First-principles data

1. ScP in F-43m: HSE calculated minimum direct energy gap 2.42 eV; vs experimental value: ScP (Fm-3m): band gap = 1.1 eV
2. LiAgZnGeO4 in Pc, no. 7: HSE calculated minimum direct energy gap 3.09 eV, calculated band gap including spin-orbit coupling 2.61 eV, crystallographic density Dx 5.31 g/cm3, formation energy with respect to competing phases 17 meV/atom
3. Cr2VBO6 in Pna2_1, no. 33: HSE calculated minimum direct energy gap 3.19 eV
4. KIn6SbAs4Te2 in P-4m2, no. 115: HSE calculated minimum direct energy gap 0.51 eV, calculated band gap including spin-orbit coupling 0.34 eV
5. CsMgSiTe3 in P21/c: HSE calculated minimum direct energy gap 2.78 eV, calculated band gap including spin-orbit coupling 2.69 eV
6. InPO4 in Imma, no. 74: HSE calculated minimum direct energy gap 5.17 eV
7. LiLuHf4Zr15O39 in P1, no. 1: HSE calculated minimum direct energy gap 2.13 eV
8. bismuth scandium oxide (BiScO4) in P2/c, no. 13: HSE calculated minimum direct energy gap 2.71 eV, calculated band gap including spin-orbit coupling 2.76 eV
9. HgW2Se2S2 in P6_3/mmc, no. 194: HSE calculated minimum direct energy gap 0.96 eV, calculated band gap including spin-orbit coupling 0.57 eV
10. rubidium titanium nitride (RbTi2N3) in Cmc2_1, no. 36: r2SCANh calculated minimum direct energy gap 2.44 eV, crystallographic density Dx 4.17 g/cm3, formation energy with respect to competing phases -12 meV/atom
11. lanthanum niobium oxide (LaNb3O6) in P-62m, no. 189: HSE calculated minimum direct energy gap 2.23 eV
12. NaMgZnBeScSe5 in P1, no. 1: HSE calculated minimum direct energy gap 2.36 eV
13. LiGdGe30Te24Se8 in Cm, no. 8: HSE calculated minimum direct energy gap 0.76 eV
14. orthorhombic LaBO3: HSE calculated minimum direct energy gap 6.72 eV, calculated band gap including spin-orbit coupling 6.68 eV
15. SrPb2NdAlTi3O12 in C2/c: HSE (remark: 4f levels left out) calculated minimum direct energy gap 2.78 eV, calculated band gap including spin-orbit coupling 2.76 eV
16. Ti3V2O9 in C2/c: HSE calculated minimum direct energy gap 2.35 eV, crystallographic density Dx 4.50 g/cm3, formation energy with respect to competing phases 30 meV/atom; vs experimental value: density = 4.48 g/cm³ (schreyerite)